Relaxed structures from a DFT study of NH3 adsorbed on Ir(111) precovered with 1.9 (Cp) per nm²

They can include metastable forms and reference structures, such as a clean host or a free molecule. Learned potentials proposed many of the starting structures, and made any amorphous part.

A slab (C15H18Ir150N), relaxed in rev-vdW-DF2 with the first 100 atoms held:
184
Lattice="13.643 0 0 -6.8215 11.8152 0 0 0 27.5" pbc="T T F"
Ir 1.364 0.788 6
Ir 4.093 0.788 6
Ir 6.821 0.788 6
Ir 9.55 0.788 6
Ir 12.279 0.788 6
Ir 0 3.151 6
Ir 2.729 3.151 6
Ir 5.457 3.151 6
Ir 8.186 3.151 6
Ir 10.914 3.151 6
Ir -1.364 5.514 6
Ir 1.364 5.514 6
Ir 4.093 5.514 6
Ir 6.822 5.514 6
Ir 9.55 5.514 6
Ir -2.729 7.877 6
Ir 0 7.877 6
Ir 2.729 7.877 6
Ir 5.457 7.877 6
Ir 8.186 7.877 6
Ir -4.093 10.24 6
Ir -1.364 10.24 6
Ir 1.364 10.24 6
Ir 4.093 10.24 6
Ir 6.822 10.24 6
Ir 0 0 8.228
Ir 2.729 0 8.228
Ir 5.457 0 8.228
Ir 8.186 0 8.228
Ir 10.914 0 8.228
Ir -1.364 2.363 8.228
Ir 1.364 2.363 8.228
Ir 4.093 2.363 8.228
Ir 6.822 2.363 8.228
Ir 9.55 2.363 8.228
Ir -2.729 4.726 8.228
Ir 0 4.726 8.228
Ir 2.729 4.726 8.228
Ir 5.457 4.726 8.228
Ir 8.186 4.726 8.228
Ir -4.093 7.089 8.228
Ir -1.364 7.089 8.228
Ir 1.364 7.089 8.228
Ir 4.093 7.089 8.228
Ir 6.821 7.089 8.228
Ir -5.457 9.452 8.228
Ir -2.729 9.452 8.228
Ir 0 9.452 8.228
Ir 2.729 9.452 8.228
Ir 5.457 9.452 8.228
Ir 0 1.575 10.456
Ir 2.729 1.575 10.456
Ir 5.457 1.575 10.456
Ir 8.186 1.575 10.456
Ir 10.914 1.575 10.456
Ir -1.364 3.938 10.456
Ir 1.364 3.938 10.456
Ir 4.093 3.938 10.456
Ir 6.822 3.938 10.456
Ir 9.55 3.938 10.456
Ir -2.729 6.301 10.456
Ir 0 6.301 10.456
Ir 2.729 6.301 10.456
Ir 5.457 6.301 10.456
Ir 8.186 6.301 10.456
Ir -4.093 8.665 10.456
Ir -1.364 8.665 10.456
Ir 1.364 8.665 10.456
Ir 4.093 8.665 10.456
Ir 6.821 8.665 10.456
Ir -5.457 11.027 10.456
Ir -2.729 11.027 10.456
Ir 0 11.027 10.456
Ir 2.729 11.027 10.456
Ir 5.457 11.027 10.456
Ir 1.364 0.788 12.684
Ir 4.093 0.788 12.684
Ir 6.821 0.788 12.684
Ir 9.55 0.788 12.684
Ir 12.279 0.788 12.684
Ir 0 3.151 12.684
Ir 2.729 3.151 12.684
Ir 5.457 3.151 12.684
Ir 8.186 3.151 12.684
Ir 10.914 3.151 12.684
Ir -1.364 5.514 12.684
Ir 1.364 5.514 12.684
Ir 4.093 5.514 12.684
Ir 6.822 5.514 12.684
Ir 9.55 5.514 12.684
Ir -2.729 7.877 12.684
Ir 0 7.877 12.684
Ir 2.729 7.877 12.684
Ir 5.457 7.877 12.684
Ir 8.186 7.877 12.684
Ir -4.093 10.24 12.684
Ir -1.364 10.24 12.684
Ir 1.364 10.24 12.684
Ir 4.093 10.24 12.684
Ir 6.822 10.24 12.684
Ir 5.453 0.002 14.885
Ir 8.195 0.005 14.898
Ir 10.922 0.016 14.911
Ir 1.366 2.374 14.904
Ir 4.092 2.379 14.904
Ir 6.83 2.367 14.895
Ir 9.556 2.364 14.912
Ir 12.267 2.357 14.907
Ir 0.013 4.71 14.916
Ir 2.729 4.724 14.911
Ir 5.447 4.714 14.917
Ir 8.201 4.726 14.915
Ir 10.9 4.717 14.908
Ir -4.09 7.103 14.908
Ir -1.363 7.089 14.889
Ir 1.375 7.09 14.924
Ir 4.09 7.081 14.9
Ir 6.822 7.095 14.902
Ir -2.745 9.446 14.898
Ir 0.007 9.45 14.912
Ir 2.725 9.445 14.911
Ir 5.463 9.45 14.898
Ir -5.455 9.454 14.911
Ir -6.807 11.813 14.914
Ir -4.107 11.81 14.912
Ir 2.731 1.56 17.045
Ir -1.35 3.951 17.05
Ir -2.691 11.049 17.042
Ir -0.002 1.574 17.061
Ir 5.472 1.558 17.061
Ir 8.159 1.556 17.145
Ir 6.813 3.946 17.052
Ir -2.714 6.321 17.069
Ir -0.043 6.311 17.053
Ir 2.744 6.319 17.149
Ir 5.477 6.316 17.057
Ir 8.186 6.289 17.052
Ir -1.364 8.654 17.066
Ir 1.354 8.679 17.149
Ir 4.103 8.666 17.072
Ir -0.019 11.043 17.072
Ir 2.737 11.005 17.052
Ir 5.44 11.031 17.053
Ir 6.795 8.652 17.155
Ir 10.931 1.557 17.283
Ir 1.337 3.936 17.276
Ir 4.127 3.93 17.272
Ir 9.543 3.966 17.275
Ir -4.075 8.648 17.278
Ir -5.464 11.053 17.275
C 8.666 1.855 19.194
C 2.755 5.707 19.195
C 7.312 8.949 19.198
C 10.049 1.287 19.277
C 11.011 2.355 19.317
C 8.858 3.337 19.271
C 1.993 3.431 19.306
C 3.482 3.421 19.304
C 10.263 3.644 19.314
C 1.56 4.803 19.273
C 3.934 4.785 19.27
C 8.693 8.378 19.277
N 1.318 8.759 19.303
C -3.985 9.442 19.314
C 7.509 10.431 19.275
C -4.729 10.733 19.314
H 0.826 9.618 19.572
H 10.234 0.29 19.68
H 1.416 2.616 19.746
H 4.052 2.594 19.73
H 8.081 3.991 19.67
H 0.608 5.142 19.687
H 4.889 5.119 19.68
H 8.875 7.38 19.679
H 0.817 7.948 19.68
H 2.279 8.785 19.662
H -2.988 9.357 19.747
H 6.735 11.088 19.678
H 7.894 1.411 19.834
H 12.004 2.272 19.763
H 10.682 4.551 19.753
H 6.542 8.506 19.842
H -4.302 11.636 19.753
H 2.782 6.563 19.883

A slab (C15H18Ir150N), relaxed in rev-vdW-DF2 with the first 100 atoms held:
184
Lattice="13.643 0 0 -6.8215 11.8152 0 0 0 27.5" pbc="T T F"
Ir 1.364 0.788 6
Ir 4.093 0.788 6
Ir 6.821 0.788 6
Ir 9.55 0.788 6
Ir 12.279 0.788 6
Ir 0 3.151 6
Ir 2.729 3.151 6
Ir 5.457 3.151 6
Ir 8.186 3.151 6
Ir 10.914 3.151 6
Ir -1.364 5.514 6
Ir 1.364 5.514 6
Ir 4.093 5.514 6
Ir 6.822 5.514 6
Ir 9.55 5.514 6
Ir -2.729 7.877 6
Ir 0 7.877 6
Ir 2.729 7.877 6
Ir 5.457 7.877 6
Ir 8.186 7.877 6
Ir -4.093 10.24 6
Ir -1.364 10.24 6
Ir 1.364 10.24 6
Ir 4.093 10.24 6
Ir 6.822 10.24 6
Ir 0 0 8.228
Ir 2.729 0 8.228
Ir 5.457 0 8.228
Ir 8.186 0 8.228
Ir 10.914 0 8.228
Ir -1.364 2.363 8.228
Ir 1.364 2.363 8.228
Ir 4.093 2.363 8.228
Ir 6.822 2.363 8.228
Ir 9.55 2.363 8.228
Ir -2.729 4.726 8.228
Ir 0 4.726 8.228
Ir 2.729 4.726 8.228
Ir 5.457 4.726 8.228
Ir 8.186 4.726 8.228
Ir -4.093 7.089 8.228
Ir -1.364 7.089 8.228
Ir 1.364 7.089 8.228
Ir 4.093 7.089 8.228
Ir 6.821 7.089 8.228
Ir -5.457 9.452 8.228
Ir -2.729 9.452 8.228
Ir 0 9.452 8.228
Ir 2.729 9.452 8.228
Ir 5.457 9.452 8.228
Ir 0 1.575 10.456
Ir 2.729 1.575 10.456
Ir 5.457 1.575 10.456
Ir 8.186 1.575 10.456
Ir 10.914 1.575 10.456
Ir -1.364 3.938 10.456
Ir 1.364 3.938 10.456
Ir 4.093 3.938 10.456
Ir 6.822 3.938 10.456
Ir 9.55 3.938 10.456
Ir -2.729 6.301 10.456
Ir 0 6.301 10.456
Ir 2.729 6.301 10.456
Ir 5.457 6.301 10.456
Ir 8.186 6.301 10.456
Ir -4.093 8.665 10.456
Ir -1.364 8.665 10.456
Ir 1.364 8.665 10.456
Ir 4.093 8.665 10.456
Ir 6.821 8.665 10.456
Ir -5.457 11.027 10.456
Ir -2.729 11.027 10.456
Ir 0 11.027 10.456
Ir 2.729 11.027 10.456
Ir 5.457 11.027 10.456
Ir 1.364 0.788 12.684
Ir 4.093 0.788 12.684
Ir 6.821 0.788 12.684
Ir 9.55 0.788 12.684
Ir 12.279 0.788 12.684
Ir 0 3.151 12.684
Ir 2.729 3.151 12.684
Ir 5.457 3.151 12.684
Ir 8.186 3.151 12.684
Ir 10.914 3.151 12.684
Ir -1.364 5.514 12.684
Ir 1.364 5.514 12.684
Ir 4.093 5.514 12.684
Ir 6.822 5.514 12.684
Ir 9.55 5.514 12.684
Ir -2.729 7.877 12.684
Ir 0 7.877 12.684
Ir 2.729 7.877 12.684
Ir 5.457 7.877 12.684
Ir 8.186 7.877 12.684
Ir -4.093 10.24 12.684
Ir -1.364 10.24 12.684
Ir 1.364 10.24 12.684
Ir 4.093 10.24 12.684
Ir 6.822 10.24 12.684
Ir 0.004 0.011 14.901
Ir 2.739 0.008 14.932
Ir 8.184 0.016 14.908
Ir 10.918 0.023 14.904
Ir 6.831 2.349 14.914
Ir 12.278 2.35 14.926
Ir 1.368 2.362 14.914
Ir 4.078 2.351 14.904
Ir 9.55 2.359 14.912
Ir 0.012 4.718 14.914
Ir 2.715 4.711 14.906
Ir 5.456 4.729 14.914
Ir 8.195 4.72 14.9
Ir 10.911 4.72 14.903
Ir -4.088 7.106 14.901
Ir -1.369 7.103 14.905
Ir 1.36 7.085 14.877
Ir 4.101 7.08 14.906
Ir 6.822 7.084 14.907
Ir -5.441 9.443 14.913
Ir -2.729 9.449 14.914
Ir -0.014 9.441 14.915
Ir 2.724 9.459 14.89
Ir 5.459 9.457 14.89
Ir -1.369 11.811 14.899
Ir 4.115 3.946 17.044
Ir -1.365 3.978 17.037
Ir -2.732 6.278 17.045
Ir -5.491 11.004 17.04
Ir 2.733 10.987 17.044
Ir -0.005 1.554 17.138
Ir 5.458 1.567 17.067
Ir 6.799 3.949 17.052
Ir 0.024 6.314 17.064
Ir 2.715 6.327 17.066
Ir 5.452 6.306 17.149
Ir 8.178 6.294 17.066
Ir 1.388 8.653 17.071
Ir 4.087 8.68 17.076
Ir 6.804 8.673 17.073
Ir -2.708 11.034 17.141
Ir 0.014 11.029 17.052
Ir 5.457 11.005 17.068
Ir 9.542 3.969 17.151
Ir 2.745 1.565 17.278
Ir 8.149 1.567 17.274
Ir 10.922 1.568 17.267
Ir 1.359 3.981 17.283
Ir -4.123 8.65 17.282
Ir -1.327 8.652 17.276
C 0.486 1.868 19.189
C 9.52 3.367 19.194
C -2.711 10.445 19.193
C 8.797 1.081 19.311
C 10.287 1.094 19.308
C 1.866 1.298 19.268
C 2.834 2.361 19.315
C 8.343 2.445 19.273
C 10.711 2.467 19.265
C 0.683 3.351 19.272
C 2.09 3.651 19.316
N 5.445 6.351 19.308
C -3.45 8.162 19.311
C -1.961 8.167 19.311
C -3.896 9.53 19.274
C -1.524 9.536 19.274
H 4.602 6.842 19.625
H 6.277 6.855 19.63
H 2.037 0.306 19.683
H 8.235 0.254 19.746
H 10.866 0.278 19.742
H 7.384 2.774 19.676
H 11.656 2.82 19.675
H -0.078 4.017 19.683
H 5.454 5.394 19.674
H -1.384 7.348 19.743
H -4.851 9.855 19.691
H -0.568 9.877 19.675
H -0.271 1.414 19.842
H 3.828 2.27 19.755
H 9.517 4.25 19.847
H 2.503 4.556 19.764
H -4.016 7.342 19.753
H -2.699 11.327 19.847

A slab (C15H18Ir150N), relaxed in rev-vdW-DF2 with the first 100 atoms held:
184
Lattice="13.643 0 0 -6.8215 11.8152 0 0 0 27.5" pbc="T T F"
Ir 1.364 0.788 6
Ir 4.093 0.788 6
Ir 6.821 0.788 6
Ir 9.55 0.788 6
Ir 12.279 0.788 6
Ir 0 3.151 6
Ir 2.729 3.151 6
Ir 5.457 3.151 6
Ir 8.186 3.151 6
Ir 10.914 3.151 6
Ir -1.364 5.514 6
Ir 1.364 5.514 6
Ir 4.093 5.514 6
Ir 6.822 5.514 6
Ir 9.55 5.514 6
Ir -2.729 7.877 6
Ir 0 7.877 6
Ir 2.729 7.877 6
Ir 5.457 7.877 6
Ir 8.186 7.877 6
Ir -4.093 10.24 6
Ir -1.364 10.24 6
Ir 1.364 10.24 6
Ir 4.093 10.24 6
Ir 6.822 10.24 6
Ir 0 0 8.228
Ir 2.729 0 8.228
Ir 5.457 0 8.228
Ir 8.186 0 8.228
Ir 10.914 0 8.228
Ir -1.364 2.363 8.228
Ir 1.364 2.363 8.228
Ir 4.093 2.363 8.228
Ir 6.822 2.363 8.228
Ir 9.55 2.363 8.228
Ir -2.729 4.726 8.228
Ir 0 4.726 8.228
Ir 2.729 4.726 8.228
Ir 5.457 4.726 8.228
Ir 8.186 4.726 8.228
Ir -4.093 7.089 8.228
Ir -1.364 7.089 8.228
Ir 1.364 7.089 8.228
Ir 4.093 7.089 8.228
Ir 6.821 7.089 8.228
Ir -5.457 9.452 8.228
Ir -2.729 9.452 8.228
Ir 0 9.452 8.228
Ir 2.729 9.452 8.228
Ir 5.457 9.452 8.228
Ir 0 1.575 10.456
Ir 2.729 1.575 10.456
Ir 5.457 1.575 10.456
Ir 8.186 1.575 10.456
Ir 10.914 1.575 10.456
Ir -1.364 3.938 10.456
Ir 1.364 3.938 10.456
Ir 4.093 3.938 10.456
Ir 6.822 3.938 10.456
Ir 9.55 3.938 10.456
Ir -2.729 6.301 10.456
Ir 0 6.301 10.456
Ir 2.729 6.301 10.456
Ir 5.457 6.301 10.456
Ir 8.186 6.301 10.456
Ir -4.093 8.665 10.456
Ir -1.364 8.665 10.456
Ir 1.364 8.665 10.456
Ir 4.093 8.665 10.456
Ir 6.821 8.665 10.456
Ir -5.457 11.027 10.456
Ir -2.729 11.027 10.456
Ir 0 11.027 10.456
Ir 2.729 11.027 10.456
Ir 5.457 11.027 10.456
Ir 1.364 0.788 12.684
Ir 4.093 0.788 12.684
Ir 6.821 0.788 12.684
Ir 9.55 0.788 12.684
Ir 12.279 0.788 12.684
Ir 0 3.151 12.684
Ir 2.729 3.151 12.684
Ir 5.457 3.151 12.684
Ir 8.186 3.151 12.684
Ir 10.914 3.151 12.684
Ir -1.364 5.514 12.684
Ir 1.364 5.514 12.684
Ir 4.093 5.514 12.684
Ir 6.822 5.514 12.684
Ir 9.55 5.514 12.684
Ir -2.729 7.877 12.684
Ir 0 7.877 12.684
Ir 2.729 7.877 12.684
Ir 5.457 7.877 12.684
Ir 8.186 7.877 12.684
Ir -4.093 10.24 12.684
Ir -1.364 10.24 12.684
Ir 1.364 10.24 12.684
Ir 4.093 10.24 12.684
Ir 6.822 10.24 12.684
Ir 0.001 0.013 14.906
Ir 2.726 0.016 14.905
Ir 8.183 0.002 14.91
Ir -1.352 2.348 14.916
Ir 1.363 2.36 14.91
Ir 4.083 2.351 14.918
Ir 6.833 2.36 14.908
Ir 9.532 2.359 14.916
Ir -2.727 4.725 14.888
Ir 0.009 4.724 14.924
Ir 2.725 4.721 14.898
Ir 5.456 4.739 14.907
Ir 8.184 4.738 14.9
Ir -1.357 7.086 14.912
Ir 1.359 7.083 14.911
Ir 4.103 7.076 14.914
Ir 6.819 7.084 14.911
Ir 9.534 7.078 14.905
Ir 5.46 9.448 14.901
Ir 8.178 9.449 14.905
Ir -2.732 9.454 14.883
Ir 0 9.466 14.913
Ir 2.728 9.459 14.899
Ir -1.352 11.809 14.9
Ir 4.089 11.813 14.9
Ir 5.448 1.585 17.042
Ir 6.822 3.927 17.04
Ir -5.453 10.999 17.048
Ir 10.927 1.584 17.056
Ir -1.406 3.947 17.053
Ir 4.103 3.945 17.053
Ir 9.568 3.956 17.069
Ir -2.733 6.293 17.073
Ir 2.725 6.303 17.073
Ir 1.369 8.644 17.051
Ir -4.061 8.683 17.052
Ir -1.39 8.673 17.075
Ir 4.068 8.677 17.054
Ir 6.819 8.694 17.144
Ir -2.727 11.002 17.057
Ir 5.443 11.02 17.066
Ir 1.378 3.952 17.151
Ir -0.01 6.31 17.15
Ir 2.754 11.011 17.152
Ir -0.032 1.569 17.276
Ir 2.759 1.563 17.271
Ir 8.195 1.608 17.274
Ir 5.428 6.301 17.278
Ir 8.213 6.303 17.276
Ir -0.02 11.003 17.281
C 1.39 3.341 19.197
C 6.819 8.11 19.192
C 2.239 11.324 19.194
C 6.713 0.004 19.315
C 8.865 0.991 19.267
C 0.621 1.067 19.305
C 2.11 1.053 19.302
C 7.458 1.294 19.31
C 0.193 2.441 19.274
C 2.566 2.416 19.271
C 6.084 5.828 19.316
C 7.574 5.835 19.316
N -0.072 6.377 19.305
C 5.637 7.195 19.272
C 8.008 7.205 19.272
C 0.858 10.754 19.276
H -0.647 7.184 19.572
H 2.673 0.222 19.73
H 0.041 0.253 19.74
H 9.638 1.648 19.669
H 3.522 2.746 19.684
H -0.759 2.781 19.686
H -0.501 5.523 19.674
H 0.879 6.49 19.672
H 4.68 7.534 19.673
H 8.963 7.553 19.666
H 0.68 9.761 19.69
H 7.036 2.198 19.751
H 5.514 5.009 19.757
H 8.153 5.021 19.754
H 6.815 8.999 19.836
H 3.009 10.883 19.839
H -1.102 11.73 19.758
H 1.421 4.199 19.883

A slab (C15H18Ir150N), relaxed in rev-vdW-DF2 with the first 100 atoms held:
184
Lattice="13.643 0 0 -6.8215 11.8152 0 0 0 27.5" pbc="T T F"
Ir 1.364 0.788 6
Ir 4.093 0.788 6
Ir 6.821 0.788 6
Ir 9.55 0.788 6
Ir 12.279 0.788 6
Ir 0 3.151 6
Ir 2.729 3.151 6
Ir 5.457 3.151 6
Ir 8.186 3.151 6
Ir 10.914 3.151 6
Ir -1.364 5.514 6
Ir 1.364 5.514 6
Ir 4.093 5.514 6
Ir 6.822 5.514 6
Ir 9.55 5.514 6
Ir -2.729 7.877 6
Ir 0 7.877 6
Ir 2.729 7.877 6
Ir 5.457 7.877 6
Ir 8.186 7.877 6
Ir -4.093 10.24 6
Ir -1.364 10.24 6
Ir 1.364 10.24 6
Ir 4.093 10.24 6
Ir 6.822 10.24 6
Ir 0 0 8.228
Ir 2.729 0 8.228
Ir 5.457 0 8.228
Ir 8.186 0 8.228
Ir 10.914 0 8.228
Ir -1.364 2.363 8.228
Ir 1.364 2.363 8.228
Ir 4.093 2.363 8.228
Ir 6.822 2.363 8.228
Ir 9.55 2.363 8.228
Ir -2.729 4.726 8.228
Ir 0 4.726 8.228
Ir 2.729 4.726 8.228
Ir 5.457 4.726 8.228
Ir 8.186 4.726 8.228
Ir -4.093 7.089 8.228
Ir -1.364 7.089 8.228
Ir 1.364 7.089 8.228
Ir 4.093 7.089 8.228
Ir 6.821 7.089 8.228
Ir -5.457 9.452 8.228
Ir -2.729 9.452 8.228
Ir 0 9.452 8.228
Ir 2.729 9.452 8.228
Ir 5.457 9.452 8.228
Ir 0 1.575 10.456
Ir 2.729 1.575 10.456
Ir 5.457 1.575 10.456
Ir 8.186 1.575 10.456
Ir 10.914 1.575 10.456
Ir -1.364 3.938 10.456
Ir 1.364 3.938 10.456
Ir 4.093 3.938 10.456
Ir 6.822 3.938 10.456
Ir 9.55 3.938 10.456
Ir -2.729 6.301 10.456
Ir 0 6.301 10.456
Ir 2.729 6.301 10.456
Ir 5.457 6.301 10.456
Ir 8.186 6.301 10.456
Ir -4.093 8.665 10.456
Ir -1.364 8.665 10.456
Ir 1.364 8.665 10.456
Ir 4.093 8.665 10.456
Ir 6.821 8.665 10.456
Ir -5.457 11.027 10.456
Ir -2.729 11.027 10.456
Ir 0 11.027 10.456
Ir 2.729 11.027 10.456
Ir 5.457 11.027 10.456
Ir 1.364 0.788 12.684
Ir 4.093 0.788 12.684
Ir 6.821 0.788 12.684
Ir 9.55 0.788 12.684
Ir 12.279 0.788 12.684
Ir 0 3.151 12.684
Ir 2.729 3.151 12.684
Ir 5.457 3.151 12.684
Ir 8.186 3.151 12.684
Ir 10.914 3.151 12.684
Ir -1.364 5.514 12.684
Ir 1.364 5.514 12.684
Ir 4.093 5.514 12.684
Ir 6.822 5.514 12.684
Ir 9.55 5.514 12.684
Ir -2.729 7.877 12.684
Ir 0 7.877 12.684
Ir 2.729 7.877 12.684
Ir 5.457 7.877 12.684
Ir 8.186 7.877 12.684
Ir -4.093 10.24 12.684
Ir -1.364 10.24 12.684
Ir 1.364 10.24 12.684
Ir 4.093 10.24 12.684
Ir 6.822 10.24 12.684
Ir 5.455 0.011 14.905
Ir 8.184 0.013 14.898
Ir 4.106 2.349 14.916
Ir -1.365 2.37 14.911
Ir 1.364 2.365 14.891
Ir 6.82 2.36 14.912
Ir 9.536 2.352 14.912
Ir -2.721 4.724 14.912
Ir -0.009 4.74 14.939
Ir 2.725 4.735 14.899
Ir 5.46 4.723 14.9
Ir 8.18 4.723 14.897
Ir -4.088 7.105 14.914
Ir -1.35 7.079 14.904
Ir 1.362 7.091 14.909
Ir 4.089 7.087 14.902
Ir 6.825 7.094 14.901
Ir -2.741 9.444 14.908
Ir 0.01 9.446 14.909
Ir 2.712 9.446 14.914
Ir 5.464 9.448 14.903
Ir -5.453 9.451 14.911
Ir -6.804 11.806 14.907
Ir -4.101 11.808 14.898
Ir 4.093 11.811 14.882
Ir 9.56 3.951 17.05
Ir -1.378 8.672 17.041
Ir -2.718 11.032 17.041
Ir -0.006 11.018 17.038
Ir 0.007 1.576 17.073
Ir 2.705 1.59 17.069
Ir 10.912 1.55 17.071
Ir 1.377 3.899 17.058
Ir 4.066 3.954 17.051
Ir 6.817 3.969 17.149
Ir -2.737 6.294 17.067
Ir 2.762 6.292 17.142
Ir 5.458 6.302 17.07
Ir 8.188 6.274 17.059
Ir 6.793 8.649 17.146
Ir 4.116 8.683 17.053
Ir 2.752 11.044 17.065
Ir 5.431 11.05 17.051
Ir -1.38 3.923 17.16
Ir 5.422 1.572 17.271
Ir 8.211 1.577 17.286
Ir -0.007 6.3 17.29
Ir -4.079 8.64 17.28
Ir 1.376 8.705 17.269
Ir -5.471 11.052 17.272
C 6.796 3.37 19.194
C 2.286 6.634 19.185
C 7.305 8.941 19.193
C 6.057 1.088 19.31
C 7.547 1.09 19.318
C 5.612 2.456 19.266
C 7.981 2.461 19.279
N -1.46 3.772 19.316
C 0.913 6.053 19.271
C -0.066 7.11 19.321
C 2.08 8.114 19.259
C 0.671 8.406 19.312
C 8.686 8.373 19.274
C -3.994 9.441 19.315
C 7.497 10.423 19.27
C -4.742 10.73 19.313
H 11.379 3.179 19.545
H 5.484 0.269 19.748
H 4.655 2.795 19.665
H 8.926 2.806 19.701
H -0.608 3.312 19.654
H 0.778 5.058 19.695
H 8.868 7.375 19.675
H 2.851 8.778 19.652
H 6.719 11.079 19.665
H 8.123 0.276 19.761
H 6.79 4.258 19.839
H -1.576 4.689 19.759
H 3.063 6.197 19.825
H -1.053 7.032 19.784
H 6.534 8.495 19.833
H 0.245 9.308 19.755
H -3 9.359 19.758
H -4.326 11.638 19.751

A slab (C15H18Ir150N), relaxed in rev-vdW-DF2 with the first 100 atoms held:
184
Lattice="13.643 0 0 -6.8215 11.8152 0 0 0 27.5" pbc="T T F"
Ir 1.364 0.788 6
Ir 4.093 0.788 6
Ir 6.821 0.788 6
Ir 9.55 0.788 6
Ir 12.279 0.788 6
Ir 0 3.151 6
Ir 2.729 3.151 6
Ir 5.457 3.151 6
Ir 8.186 3.151 6
Ir 10.914 3.151 6
Ir -1.364 5.514 6
Ir 1.364 5.514 6
Ir 4.093 5.514 6
Ir 6.822 5.514 6
Ir 9.55 5.514 6
Ir -2.729 7.877 6
Ir 0 7.877 6
Ir 2.729 7.877 6
Ir 5.457 7.877 6
Ir 8.186 7.877 6
Ir -4.093 10.24 6
Ir -1.364 10.24 6
Ir 1.364 10.24 6
Ir 4.093 10.24 6
Ir 6.822 10.24 6
Ir 0 0 8.228
Ir 2.729 0 8.228
Ir 5.457 0 8.228
Ir 8.186 0 8.228
Ir 10.914 0 8.228
Ir -1.364 2.363 8.228
Ir 1.364 2.363 8.228
Ir 4.093 2.363 8.228
Ir 6.822 2.363 8.228
Ir 9.55 2.363 8.228
Ir -2.729 4.726 8.228
Ir 0 4.726 8.228
Ir 2.729 4.726 8.228
Ir 5.457 4.726 8.228
Ir 8.186 4.726 8.228
Ir -4.093 7.089 8.228
Ir -1.364 7.089 8.228
Ir 1.364 7.089 8.228
Ir 4.093 7.089 8.228
Ir 6.821 7.089 8.228
Ir -5.457 9.452 8.228
Ir -2.729 9.452 8.228
Ir 0 9.452 8.228
Ir 2.729 9.452 8.228
Ir 5.457 9.452 8.228
Ir 0 1.575 10.456
Ir 2.729 1.575 10.456
Ir 5.457 1.575 10.456
Ir 8.186 1.575 10.456
Ir 10.914 1.575 10.456
Ir -1.364 3.938 10.456
Ir 1.364 3.938 10.456
Ir 4.093 3.938 10.456
Ir 6.822 3.938 10.456
Ir 9.55 3.938 10.456
Ir -2.729 6.301 10.456
Ir 0 6.301 10.456
Ir 2.729 6.301 10.456
Ir 5.457 6.301 10.456
Ir 8.186 6.301 10.456
Ir -4.093 8.665 10.456
Ir -1.364 8.665 10.456
Ir 1.364 8.665 10.456
Ir 4.093 8.665 10.456
Ir 6.821 8.665 10.456
Ir -5.457 11.027 10.456
Ir -2.729 11.027 10.456
Ir 0 11.027 10.456
Ir 2.729 11.027 10.456
Ir 5.457 11.027 10.456
Ir 1.364 0.788 12.684
Ir 4.093 0.788 12.684
Ir 6.821 0.788 12.684
Ir 9.55 0.788 12.684
Ir 12.279 0.788 12.684
Ir 0 3.151 12.684
Ir 2.729 3.151 12.684
Ir 5.457 3.151 12.684
Ir 8.186 3.151 12.684
Ir 10.914 3.151 12.684
Ir -1.364 5.514 12.684
Ir 1.364 5.514 12.684
Ir 4.093 5.514 12.684
Ir 6.822 5.514 12.684
Ir 9.55 5.514 12.684
Ir -2.729 7.877 12.684
Ir 0 7.877 12.684
Ir 2.729 7.877 12.684
Ir 5.457 7.877 12.684
Ir 8.186 7.877 12.684
Ir -4.093 10.24 12.684
Ir -1.364 10.24 12.684
Ir 1.364 10.24 12.684
Ir 4.093 10.24 12.684
Ir 6.822 10.24 12.684
Ir -0.003 0.003 14.883
Ir 2.731 0.008 14.906
Ir 8.188 0.012 14.903
Ir 10.912 0.017 14.905
Ir 1.369 2.367 14.913
Ir 4.086 2.364 14.913
Ir 6.834 2.353 14.913
Ir 9.551 2.361 14.912
Ir 12.264 2.359 14.912
Ir -0.005 4.738 14.897
Ir 2.731 4.735 14.898
Ir 5.464 4.741 14.914
Ir 8.194 4.723 14.9
Ir 10.907 4.732 14.933
Ir -4.074 7.076 14.91
Ir -1.366 7.089 14.914
Ir 1.362 7.084 14.916
Ir 4.095 7.091 14.912
Ir 6.809 7.079 14.909
Ir -2.711 9.44 14.902
Ir -0.011 9.443 14.912
Ir 5.438 9.442 14.905
Ir 8.186 9.445 14.895
Ir 2.74 9.45 14.918
Ir -1.359 11.812 14.883
Ir -1.324 3.919 17.042
Ir -4.124 8.688 17.043
Ir 1.365 8.704 17.038
Ir 6.855 8.69 17.048
Ir 2.728 11.016 17.045
Ir 0.003 1.563 17.07
Ir 5.449 1.559 17.069
Ir 1.363 3.943 17.071
Ir 4.094 3.916 17.055
Ir 6.806 3.945 17.053
Ir 9.531 3.948 17.144
Ir 0.014 6.287 17.146
Ir 2.721 6.282 17.14
Ir 8.185 6.293 17.061
Ir -5.468 11.016 17.071
Ir -2.725 11.04 17.063
Ir -0.028 11.044 17.07
Ir 5.486 11.042 17.063
Ir 2.723 1.572 17.162
Ir 8.147 1.567 17.281
Ir 10.944 1.565 17.284
Ir -2.747 6.3 17.276
Ir 5.482 6.281 17.279
Ir -1.359 8.705 17.277
Ir 4.087 8.697 17.269
C 9.538 3.359 19.196
C -0.485 6.61 19.191
C 3.224 6.585 19.19
C 8.795 1.078 19.314
C 10.285 1.079 19.314
N 2.708 1.548 19.315
C 8.354 2.447 19.276
C 10.726 2.448 19.276
C -1.865 6.039 19.269
C 4.608 6.02 19.275
C -2.833 7.102 19.312
C 5.569 7.089 19.311
C -0.682 8.091 19.27
C 3.414 8.068 19.267
C -2.089 8.393 19.311
C 4.819 8.377 19.305
H 2.239 0.693 19.63
H 8.221 0.259 19.748
H 3.674 1.564 19.66
H 2.198 2.37 19.655
H 7.399 2.788 19.679
H 11.682 2.775 19.689
H -2.038 5.047 19.685
H 4.795 5.025 19.681
H 6.564 7.01 19.75
H 2.643 8.723 19.676
H 0.085 8.752 19.678
H -2.513 9.298 19.748
H 5.241 9.281 19.744
H 10.858 0.263 19.756
H 9.525 4.241 19.85
H 2.463 6.138 19.842
H 0.276 6.163 19.843
H -3.827 7.016 19.754
